First-principles data

1. Na2PbNP in P4/mmm: PET-OMat-S (machine-learned potential) bulk modulus B_0 39 GPa
2. Al8C3Si3 in Cm, +3% biaxial strain in the (001) plane: PBEsol mean density of states in a window of roughly ±0.4 eV centred on E_F 0.238 states/eV per atom, energy relative to the unstrained structure 9.365 meV/atom, half-trace of the in-plane stress tensor (compression negative) 1.886 GPa